Q: What does EAM (force field) give for Ta2AgAl5 intermetallic in P4/mmm?
A: The wavenumber of the lowest-lying optical phonon at the Brillouin zone centre (negative if imaginary) is 60.88 cm^-1.

Task: estimate the MACE-MPA-0 (machine-learned potential) result for cubic lithium iodide (+2% uniaxial strain along [001], other dimensions held).
Answer: wavenumber of the lowest-lying optical phonon at the Brillouin zone centre (negative if imaginary) -28.25 cm^-1

Task: estimate the DFT (PBEsol) result for gallium indium phosphide (GaIn2P3) in I-4m2.
Answer: wavenumber of the lowest-lying optical phonon at the Brillouin zone centre (negative if imaginary) 61.57 cm^-1, κ_l,avg (300 K) 36.82 W m-1 K-1, κ_L (⊥ c, 300 K) 41.59 W m-1 K-1 and mean κ_lat of the monoisotopic crystal at T = 300 K 37.67 W m-1 K-1

Task: estimate the DFT (PBE) result for ordered Sc0.5Al0.5N in P-4m2 (-2.4% biaxial strain in the (001) plane, other dimensions held).
Answer: wavenumber of the lowest-lying optical phonon at the Brillouin zone centre (negative if imaginary) 260.5 cm^-1